DFT results

Task: estimate the vdW-DF-cx result for MoSi2O6 (001) (C2/c) (d_slab = 9.7 Å) (remark: doubtful: it includes the strain energy of another functional's geometry).
Answer: γ_surf 1.89 J/m²

Q: What does r2SCAN give for ZrRuAl (10-10) (P-62m) (d_slab = 21.0 Å)?
A: The γ_surf is 1.87 J/m².

Q: What does HISS+SOC give for the (010) surface of Pb4Cd2S3Se3 (C2/m) (18.5 Å film) (remark: doubtful: it includes the strain energy of another functional's geometry)?
A: The γ_surf is 0.33 J/m².

Q: What does EAM (force field) give for Co3PtNi3 (0001) (P63/m) (d_slab = 8.2 Å)?
A: The γ_surf is 2.11 J/m².

Task: estimate the PBEsol result for ZnAlNO (100) (Pca21) (d_slab = 13.7 Å).
Answer: γ_surf 1.63 J/m²

Q: What does PBEsol give for the (100) surface of NbW4Mo (Cmm2) (9.5 Å film)?
A: The γ_surf is 3.98 J/m².

Q: What does PET-MAD-S 1.6 (machine-learned potential) give for Ti3MoPt (010) (Cmcm) (d_slab = 7.9 Å)?
A: The γ_surf is 2.21 J/m².

Q: What does LDA give for Cd3Zn2S3Se2 (100) (Imm2) (d_slab = 4.0 Å) (remark: doubtful: it includes the strain energy of another functional's geometry)?
A: The γ_surf is 0.42 J/m².

Task: estimate the MEAM (force field) result for Co3Ni (11-20) (R-3m) (d_slab = 3.7 Å).
Answer: γ_surf 2.04 J/m²

Task: estimate the HSE06 result for the (100) surface of BaMgBiF (P4/nmm) (9.3 Å film).
Answer: γ_surf 0.57 J/m²

Q: What does AM05 give for La2Sc2BiSb (100) (I4mm) (d_slab = 9.0 Å)?
A: The γ_surf is 1.09 J/m².

Task: estimate the GAM result for TiRhCoSn (110) (F-43m) (d_slab = 6.5 Å) (remark: not the ground state; doubtful: it includes the strain energy of another functional's geometry).
Answer: γ_surf 1.76 J/m²

Task: estimate the PET-OMat-S (machine-learned potential) result for MgScGa (001) (Pnma) (d_slab = 12.5 Å).
Answer: γ_surf 1.18 J/m²

Q: What does r2SCAN give for Ta8Ir (110) (I4/mmm) (d_slab = 20.5 Å)?
A: The γ_surf is 2.86 J/m².

Task: estimate the r2SCAN result for SrScSb (100) (P4/nmm) (d_slab = 9.0 Å).
Answer: γ_surf 0.81 J/m²

Task: estimate the HISS result for the (10-10) surface of SrAu3 (R-3m) (12.1 Å film) (remark: doubtful: it includes the strain energy of another functional's geometry).
Answer: γ_surf 0.78 J/m²

Task: estimate the PET-MAD-S 1.6 (machine-learned potential) result for NbMoPd4 (110) (Pmmm) (d_slab = 9.0 Å).
Answer: γ_surf 1.88 J/m²

Task: estimate the HSE06 result for BaZrNb2O8 (10-10) (P-3m1) (d_slab = 5.1 Å).
Answer: γ_surf 1.74 J/m²

Q: What does MACE-MPA-0 (machine-learned potential) give for MoNi2Si3 (11-20) (R3m) (d_slab = 3.7 Å)?
A: The γ_surf is 1.54 J/m².

Q: What does MACE-MPA-0 (machine-learned potential) give for the (11-20) surface of NaGeBiTe3 (P3m1) (8.6 Å film)?
A: The γ_surf is 0.23 J/m².

Q: What does HSE03 give for Sc3Mn2PdGe3 (010) (Amm2) (d_slab = 11.3 Å) (remark: not the ground state; doubtful: it includes the strain energy of another functional's geometry)?
A: The γ_surf is 1.64 J/m².

Task: estimate the MACE-MPA-0 (machine-learned potential) result for the (010) surface of Au2GaSn2 (Cmc21) (13.0 Å film).
Answer: γ_surf 0.41 J/m²

Task: estimate the HSE06 result for AgAlS2 (010) (Pna21) (d_slab = 15.7 Å).
Answer: γ_surf 0.47 J/m²

Q: What does PET-OMAD-S (machine-learned potential) give for La2GaAl2Ge (11-20) (P-6m2) (d_slab = 8.6 Å)?
A: The γ_surf is 0.96 J/m².